| Formula | System | Method | Remark | n-type Schottky barrier with polarisation pointing away from the interface [eV] | Electron injection barrier at the electrode to which the polarization points [eV] | Hole injection barrier at the electrode from which the polarization points away [eV] | φ<sub>Bp</sub> at the interface where P points from the film into the electrode [eV] |
|---|---|---|---|---|---|---|---|
| ferroelectric o-phase (Pca21) Hf<sub>0.5</sub>Zr<sub>0.5</sub>O<sub>2</sub> (001) layer between two grounded Mo (110) contacts | 8 cation planes thick, ordered alloy, bcc Mo strained to fit the film, abrupt single-domain model, polarization counted from cubic fluorite, with Pt in place of the metal of the electrode's first plane at its top interface, polarized toward the top interface | r²SCAN+rVV10 | the same calculation in HSE06 missed its lab check; an electrode reconstructed | 1.85 | 3.22 | 2.81 | 1.44 |
| short-circuited metal-ferroelectric-metal capacitor of P4mm PbTiO<sub>3</sub>(001) with RuO<sub>2</sub>-terminated SrRuO<sub>3</sub>(001) as the metal | 17 cation planes thick, ending in PbO, cubic perovskite SrRuO3 strained to fit the film, abrupt single-domain model, with La in place of all the outermost cations at its top interface, polarized away from the top interface | LDA on r²SCAN+rVV10 geometries | the same calculation in HSE06 missed its lab check; sensitive to spin; carriers spilled into the film in r2SCAN+rVV10, so barriers and fields reflect a pinned band edge, not the interface | 0.45 | -0.15 | 1.16 | 1.76 |
| ferroelectric o-phase (Pca21) HfO<sub>2</sub> (111) layer between two grounded Ru (0001) contacts | 8 cation planes thick, hcp Ru strained to fit the film, abrupt single-domain model, polarization counted from cubic fluorite | RPBE on r²SCAN+rVV10 geometries | the same calculation in HSE06 missed its lab check | 1.95 | 2.17 | 2.60 | 2.38 |
| ferroelectric Pca2_1 ZrO<sub>2</sub>(001) film sandwiched between Ti-terminated TiN(111) electrodes under short-circuit conditions | 8 cation planes thick, rock-salt TiN strained to fit the film, abrupt single-domain model, polarization counted from cubic fluorite, with 1/2 O removed for each outermost cation at its top interface, polarized away from the top interface | HSE06 band edges on the r²SCAN+rVV10 line-up | this method missed its lab check | 1.24 | 1.01 | 4.34 | 4.58 |
| a shorted capacitor of polar (Pca21) Hf0.5Zr0.5O2 (111) between Pt(111) electrodes | 6 cation planes thick, ordered alloy, fcc Pt strained to fit the film, abrupt single-domain model, polarization counted from cubic fluorite, with 1/2 N added for each outermost cation at its top interface, polarized away from the top interface | RPBE on r²SCAN+rVV10 geometries | the same calculation in HSE06 missed its lab check; an electrode reconstructed | 2.58 | 2.18 | 1.52 | 1.92 |
| short-circuited MoN(0001)/ZnO(0001)/MoN(0001) capacitor with a wurtzite film and N-terminated electrodes | 8 cation planes thick, NiAs-type MoN strained to fit the film, abrupt single-domain model | PBEsol on r²SCAN+rVV10 geometries | the same calculation in HSE06 missed its lab check; an electrode reconstructed; carriers spilled into the film in r2SCAN+rVV10, so barriers and fields reflect a pinned band edge, not the interface | 0.93 | 0.43 | -0.22 | 0.29 |
| ferroelectric t-PbZr<sub>0.5</sub>Ti<sub>0.5</sub>O<sub>3</sub>(001) (space group P4mm) between O-terminated RuO<sub>2</sub>(101) electrodes in short circuit | 11 cation planes thick, ending in (Zr,Ti)O2, ordered alloy, rutile RuO2 strained to fit the film, abrupt single-domain model | TASK on r²SCAN+rVV10 geometries | the same calculation in HSE06 missed its lab check; the electrode is strained by up to 5.5%; an electrode reconstructed; sensitive to spin | 2.74 | 1.37 | 0.70 | 2.07 |